Compound & Case & Functional & Remark & (+2/+1) charge transition level above the VBM of 4H-SiC [eV] & (+1/-1) charge transition level above the VBM of 4H-SiC [eV] \\
\hline
a Si vacancy near the interface of nitrided SiO2 on the polar faces of 4H-SiC & 3.8 Å into the 4H-SiC from interface 2, the C face, (000-1), of 4H-SiC against nitrided SiO2, at a site bonded to 4 C & DFT-r2SCAN & one site in one model; the defect moves or rebonds away from this site; its rebonding leaves an atom further out short of a bond; the same calculation in HSE06 missed its lab check & 0.84 & 1.45 \\